First-principles data

- amorphous Ga2O3, Ga atom (neighbours O at 1.85, 1.85, 1.87 and 1.88 Å; nearest metal Ga at 3.09 Å; 4.12 Å from the defect) at an O vacancy (charge +1; the missing O was bonded to 3 Ga; nearest metals Ga at 1.8 Å, Ga at 2.1 Å, Ga at 3.0 Å, Ga at 3.2 Å and Ga at 3.3 Å): LAK on r²SCAN geometries (remark: not checked against measurements; a learned potential made the glass; the isotropic part lacks core polarization; this form is never the stable one in HSE06) A$_{iso}$(⁶⁹Ga) 36.8 MHz, gallium-69 principal hyperfine value of least magnitude 34.8 MHz, gallium-69 principal hyperfine parameter A of intermediate magnitude 35.3 MHz, largest-magnitude ⁶⁹Ga A-tensor principal component 40.2 MHz